DFT results

We ran PBEsol on inverse spinel magnesium gallate (#74) (under uniaxial strain of +2.25% in the [001] direction) and found that its average volume per atom is 10.2 Å3/atom.
When ordered In0.25Ga0.75P (#156) is calculated with PBE0@PBE, the calculated band gap is 2.10 eV.
When cubic aluminium fluoride is calculated with vdW-DF-cx, the calculated band gap is 7.48 eV. Measurements on AlF3 (R-3c) find a band gap of 11.0 eV (approximate value).
When PbZn4S5 (#119) is calculated with r2SCAN, the average electron effective mass is 0.80 mₑ.
When HfTaMoC3 (C2/c) (+2% uniaxial strain along [010], other dimensions held) is calculated with PET-MAD-S 1.6 (machine-learned potential), the strain energy is 6.147 meV per atom and the uniaxial tensile stress (negative in compression) is 8.652 GPa.
We ran PBE on Y2CrSn8 (#123) and found that its formation energy from the elements is -0.25 eV per atom.
We ran WC on 4H-SiC (P63mc) (started as P63mc (form 2)) (remark: doubtful: it includes the strain energy of another functional's geometry) and found that its formation energy from the elements is -0.26 eV per atom. Measurements on SiC (P63mc) find a formation enthalpy of -66.6 kJ/mol (4H).
When a sheet of magnesia is calculated with PBE, the E_vac − E_CBM is 1.66 eV.
We ran CHGNet 0.3.0 (machine-learned potential) on Ir2Co3 (#71) ((001) biaxial strain, ε = -2.25%) and found that its strain energy is 12.34 meV per atom and its average in-plane stress (tensile positive) is -6.593 GPa.
When PtNi3 (#65) is calculated with PBEsol, the density of states N(E) averaged over approximately E_F ± 0.2 eV is 1.602 states/eV per atom, the near-E_F spin polarization is -67.58 % and the largest local spin magnetic moment μ_spin is 0.753 μB.
When LiMgSn (P63/mmc) is calculated with PBE+rVV10L (remark: doubtful: it includes the strain energy of another functional's geometry), the formation energy from the elements is -0.24 eV per atom.
When CdGeCS (Pmm2) is calculated with PBEsol, the formation energy from the elements is 0.28 eV per atom.
When BaCo2AsPO8 (R3) (-2% biaxial strain in the (0001) plane) is calculated with PBE, the average volume per atom is 12.9 Å3/atom.
We ran rev-vdW-DF2 on ordered Sn0.5Ge0.5S2 (#164) (fixed SnGeSe4 cell) and found that its calculated band gap is 0.35 eV.
When Mg3CuO4 (#221) is calculated with PBEsol, the length of lattice vector a is 4.198 Å, the density is 4.498 g/cm^3 and the average nearest-neighbor distance is 2.099 Å.
We ran LDA on rock-salt vanadium monocarbide (#225) ((001) biaxial strain, ε = +1.6%) and found that its density of states N(E) averaged over approximately E_F ± 0.2 eV is 0.575 states/eV per atom and its mean Fermi velocity ⟨v_F⟩ is 4.590 10⁵ m/s.